Calculated properties

[PET-OMat-S (machine-learned potential)] Ga3AlPSb3 (Cm, no. 8), +1% (010) biaxial strain (remark: without LO-TO splitting): ω_max(Γ) = 361 cm-1
[DFT (PBEsol)] In4Al3P2Sb5 (R3m, no. 160) (remark: without LO-TO splitting): ω_max(Γ) = 408 cm-1
[MACE-MPA-0 (machine-learned potential)] CoMn (Pm-3m, no. 221) (remark: without LO-TO splitting): ω_max(Γ) = 212 cm-1
[DFT (PBEsol)] Sn3Ge3Si2 (P3m1, no. 156) (remark: without LO-TO splitting): ω_max(Γ) = 428 cm-1
[r2SCAN meta-GGA] Pd2PtIn3 (P-3m1, no. 164) (remark: without LO-TO splitting): ω_max(Γ) = 152 cm-1
[r2SCAN+D3(BJ)-ATM] CdZn3STe3 (R3m, no. 160) (remark: without LO-TO splitting): ω_max(Γ) = 262 cm-1
[PET-OMAD-S (machine-learned potential)] rocksalt tin arsenide, under 4 GPa (remark: without LO-TO splitting): ω_max(Γ) = 118 cm-1
[PET-OMAD-S+D3(BJ) (machine-learned potential)] Ir2SnPb3 (Pn-3m, no. 224), strained +4.5% in shear between [001] and [110] (remark: without LO-TO splitting): ω_max(Γ) = 155 cm-1
[HISS] Mg2Ti2Pd (I4/mmm, no. 139) (remark: without LO-TO splitting): ω_max(Γ) = 261 cm-1
[DFT (PBEsol)] β-tungsten monoboride, +1% strain along the [001] axis, no transverse cell relaxation (remark: without LO-TO splitting): ω_max(Γ) = 649 cm-1
[MACE-MPA-0 (machine-learned potential)] TiTaWAg (P4mm, no. 99) (remark: without LO-TO splitting): ω_max(Γ) = 238 cm-1
[HSE06 hybrid DFT] InGa3As4 (Pmm2, no. 25), -0.5% (010) biaxial strain (remark: without LO-TO splitting): ω_max(Γ) = 269 cm-1
[DFT (PBEsol)] LiInAs (P-3m1, no. 164) (remark: doubtful: two programs disagree under PBEsol; without LO-TO splitting): ω_max(Γ) = 336 cm-1
[r2SCAN meta-GGA] CsK2RbAu2P2 (Pm, no. 6), +2% biaxial strain parallel to (001), zero out-of-plane strain (remark: without LO-TO splitting): ω_max(Γ) = 298 cm-1
[r2SCAN meta-GGA] aluminum niobate (AlNbO4) (I41md, no. 109), strained +2.25% in shear between [001] and [100] (remark: without LO-TO splitting): ω_max(Γ) = 867 cm-1
[r2SCAN meta-GGA] Ru2CuAl (P4/mmm, no. 123) (remark: without LO-TO splitting): ω_max(Γ) = 349 cm-1
[DFT (PBEsol)] Al2PSb (Pmc21, no. 26), under 4 GPa (remark: without LO-TO splitting): ω_max(Γ) = 454 cm-1
[DFT (PBEsol)] LaInS2 (R3m, no. 160) (remark: without LO-TO splitting): ω_max(Γ) = 235 cm-1
[DFT (PBEsol)] CdZnSSe (P3m1, no. 156), -2.4% biaxial strain parallel to (0001), zero out-of-plane strain (remark: without LO-TO splitting): ω_max(Γ) = 348 cm-1
[HSE06 hybrid DFT] Y2ZrO3 (I4/mmm), on the lattice of Y2ZrN3 (remark: without LO-TO splitting): ω_max(Γ) = 470 cm-1
[PET-OMat-S (machine-learned potential)] CaAuLiGe2 (I-4m2, no. 119) (remark: without LO-TO splitting): ω_max(Γ) = 351 cm-1
[r2SCAN meta-GGA] LaCuAs2 (R-3m, no. 166) (remark: without LO-TO splitting): ω_max(Γ) = 145 cm-1
[PET-OMat-S+D3(BJ) (machine-learned potential)] BiSb3SeTe5 (Pm, no. 6), cell parameters taken from InSb3SeTe5 (remark: without LO-TO splitting): ω_max(Γ) = 172 cm-1
[DFT (PBEsol)] CdZn2S3 (Cc, no. 9) (remark: without LO-TO splitting): ω_max(Γ) = 329 cm-1